Calculations on HgMnTeO<sub>6</sub> (Pna2<sub>1</sub>, No. 33) with r2SCAN yield a largest local moment of 2.45 Bohr magnetons, a saturation magnetic polarisation J<sub>s</sub> of 0.00 T and a FM stabilisation energy against the most favourable competing order of -3 meV per magnetic atom.
Calculations on Bi3Ir3O11 (Pn-3) with r2SCAN (remark: the magnetic order is undecided) yield a largest local moment of 0.28 Bohr magnetons, a saturation magnetic polarisation J<sub>s</sub> of 0.00 T, a magnitude of the spin polarization at the Fermi level of 0.00 % and a FM stabilisation energy against the most favourable competing order of -10 meV per magnetic atom.